According to r2SCAN+rVV10, the (0001) surface of Ca2PCl (R-3m) has a surface energy per unit area of 0.51 J/m^2.
At the r²SCAN level, a TiPtZn$_2$(221) slab (F$\bar{4}$3m, cubic) shows a surface energy per unit area of 1.75 J/m^2.
According to r²SCAN, the (310) surface of Y5BSe4 (I4/m) has a surface energy per unit area of 0.73 J/m^2.
At the r²SCAN level, a PaSc$_2$Fe(010) slab (Pnma, orthorhombic) shows a surface energy per unit area of 1.38 J/m^2.
At the r²SCAN level, a SrPd$_4$Sb$_2$(211) slab (P4$_2$/mnm, tetragonal) shows a surface energy per unit area of 0.87 J/m^2.
According to r²SCAN, a ScNiIrSi$_3$(116) slab (I4/mmm, tetragonal) (without spin polarization) has a surface energy per unit area of 1.58 J/m^2.
According to r²SCAN, a Pd$_5$Se$_4$(110) slab (I4/m, tetragonal) has a surface energy per unit area of 0.32 J/m^2.
At the r²SCAN level, a Zr$_5$Si$_3$B(21$\bar{3}$1) slab (P6$_3$/mcm, hexagonal) shows a surface energy per unit area of 2.09 J/m^2.
According to r²SCAN, the (041) surface of Fe2Sc2Te5 (Cmc21) has a surface energy per unit area of 0.27 J/m^2.
At the r²SCAN level, the (0001) surface of CaGdO2 (R-3m) shows a surface energy per unit area of 1.10 J/m^2.
According to r2SCAN+rVV10, the (110) surface of LaNiIn4 (Cmcm) (no spin) has a surface energy per unit area of 1.14 J/m^2.
According to r²SCAN, a Th$_2$Cu$_7$Ga$_3$(10$\bar{2}$) slab (P2/m, monoclinic) has a surface energy per unit area of 1.51 J/m^2.
According to r²SCAN, an In$_3$AlN$_4$(010) slab (Cm, monoclinic) has a surface energy per unit area of 1.54 J/m^2.
According to r2SCAN+rVV10, the (011) surface of RbHf2Se6 (Immm) has a surface energy per unit area of 0.33 J/m^2.
According to r2SCAN+rVV10, a Cs$_2$SnSe$_3$(110) slab (C2/m, monoclinic) (remark: perhaps lowered by a distortion) has a surface energy per unit area of 0.21 J/m^2.
According to r²SCAN, a Ba$_3$Cu$_4$As$_4$(80$\bar{1}$) slab (C2/m, monoclinic) has a surface energy per unit area of 0.69 J/m^2.
According to r²SCAN, the (110) surface of Ba2Ru3O8 (C2/m) has a surface energy per unit area of 0.77 J/m^2.
According to GGA-PBEsol, a LaB$_2$C$_2$(101) slab (P4/mbm, tetragonal) has a surface energy per unit area of 1.79 J/m^2.
According to r2SCAN+U, a PdNb$_2$O$_6$(100) slab (C2/c, monoclinic) (remark: perhaps lowered by a distortion) has a surface energy per unit area of 0.63 J/m^2.
According to r²SCAN, a CdAl$_{10}$O$_{16}$(11$\bar{2}$0) slab (R3m, rhombohedral) has a surface energy per unit area of 1.82 J/m^2.
According to r²SCAN, a BaSiP$_2$(10$\bar{1}$) slab (C2/c, monoclinic) has a surface energy per unit area of 0.69 J/m^2.
At the r²SCAN level, the (011) surface of Na3BeAlSi2O8 (P21212) shows a surface energy per unit area of 1.11 J/m^2.
According to r2SCAN+rVV10, a Ca$_3$(BO$_3$)P(10$\bar{1}$1) slab (P6$_3$/mmc, hexagonal) has a surface energy per unit area of 1.22 J/m^2.
According to r²SCAN, the (11$\bar{1}$) face of NbO(AsO$_4$) (Cc, monoclinic) has a surface energy per unit area of 0.91 J/m^2.